Computed values

When V_O near the a-La2O3/a-SiO2 interface (z = 3.3 Å into a-SiO2 (z = 0 at interface 2), bonding neighbors: 2 Si) is calculated with hybrid DFT (HSE06) (remark: one site in one model; a nearby site is lower; a lower state of another sort isn't counted; this method missed its lab check), the effective correlation energy U (charge +1) is -1.00 eV.